Simulation summary

At the B3LYP-D4/C-PCM with no outer waters level, the aqueous [Hf(C₉H₆NO)(OH)(H₂O)₅]²⁺ ion (dodecahedral, singlet, ligand bound by 1 phenolic O and 1 ring N; ligand, in any protonation state: 8-hydroxyquinolinate) shows a O-H bond length of the most positive H of 0.972 Å, a zero-point energy of 701.8 kJ/mol and a coordination number of Hf of 8.
At the PBEsol on HSE06 geometries level, the V_O–B_Si pair in tetragonal HfSiO₄ (space group No. 141) (charge +2, spin 1/2, about Cs symmetry, nucleus: Hf with 7 O at 2.08 to 2.25 Å, 2.25 Å from the atom with the most spin) (remark: the isotropic part lacks core polarization) shows an isotropic ¹⁷⁷Hf hyperfine coupling a of -12.0 MHz and an axial ¹⁷⁷Hf hyperfine coupling b (A∥ = a + 2b) of -0.80 MHz.
According to DFT-r2SCAN, wurtzite ZnS containing 50 at.% magnesium relative to total cations (zero external stress, single Zn₂₄Mg₂₄S₄₈ SQS cell, lowest-lying free (unconstrained) switching path found, 48-f.u. cell) (remark: not checked against measurements) has a switching barrier of 63.3 meV per formula unit.
At the r2SCAN ΔSCF on r2SCAN+rVV10 geometries level, a C atom (in C8H10O2Ru; bonded to 3 C and Ru; one of 2 alike) of the adsorbed product of the step Ru(dmbd)(CO)3 → Ru(dmbd)(CO)2* + CO* (dmbd = 2,3-dimethylbutadiene) on pristine tungsten (110) substrate (adsorbed at a surface density of 0.88 × 10¹⁴ per cm²) (remark: not checked against measurements; the product may have lower forms) shows an initial-state part of the C 1s shift (relative to C bonded to 3 C and Ru in gaseous Ru(dmbd)(CO)3, after adding the adsorbate-free surface's work function) of 0.56 eV.